Formula	Space group	Case	Method	Remark	Result
AlVO3	C2/m	-	DFT (PBEsol)	-	volume 9.5 A^3/atom
Hf2CoGe2	P4/mbm	(100) surface plane, 6.2 Å film	hybrid DFT (HSE06)	-	electronic density of states near the Fermi level (within about 0.2 eV) 0.782 states/eV per atom
HgGa4As4S	R3m	(11-20) surface plane, 8.0 Å film	hybrid DFT (HSE06)	-	ionization potential (IP) 5.65 eV
Ta2Mo	P4/nmm	W replacing Mo, 1 in 8	DFT (r2SCAN)	-	ΔE_sub 0.11 eV
Cu2NiO3	Pmmn	(010) surface plane, 18.7 Å film	DFT (PBEsol)	not the ground state	average nearest-neighbor distance 1.940 Å; slab thickness between the outermost nuclei 16.83 Å; shortest interatomic distance d_min 1.894 Å
Na3Ca2BiO6	Fddd	-	DFT (PBEsol)	-	heat of formation -2.02 eV atom⁻¹
Sr2CoPtO6	I4/m	(100) surface plane, 10.5 Å film	MACE-MPA-0 (machine-learned potential)	-	surface formation energy 0.82 J/m²
MgScRhPt	F-43m	-	PET-MAD-S 1.6 (machine-learned potential)	-	VRH shear modulus G 42.33 GPa; isotropic Young's modulus in the Voigt–Reuss–Hill (VRH) scheme 114.3 GPa; stiffness matrix element C11 152.7 GPa; stiffness matrix element C12 113.8 GPa; stiffness matrix element C44 70.75 GPa; VRH Poisson's ratio 0.350
Ta2AuAl	I4/mmm	(100) surface plane, 3.9 Å film	r²SCAN+SOC	-	WF 4.18 eV
BaAl2Se2Te2	Cccm	P replacing Se, 1 in 8	DFT (LDA)	doubtful: the moment doesn't fit the electron count, so bands are partly filled on this k-mesh	net spin magnetic moment per cell 0.859 Bohr magnetons; largest single-site spin moment (m_max) 0.491 Bohr magnetons
Cu11Ga3	Pm	Si replacing Ga (site 1 of 2), 1 in 6	DFT (PBEsol)	-	ΔE_sub 0.01 eV
Ti3MoRh	Cmcm	(001) surface, 8.8 Å film	r²SCAN+SOC	-	electronic density of states near the Fermi level (within about 0.2 eV) 0.851 states/eV per atom